{"compound": "a single Cu adatom at a close-packed step, with In in every second site of its edge, of Cu(100)", "method": "DFT (PBEsol)", "remark": "the adatom is metastable, as it's lower once it enters or rearranges the surface; the added element's arrangement is assumed", "energy at the lower step edge relative to the terrace [eV]": -0.472}
{"compound": "lone Mo adatom at a square-microfaceted A step on Ir(111)", "method": "r2SCAN+rVV10", "energy at the lower step edge relative to the terrace [eV]": -1.575}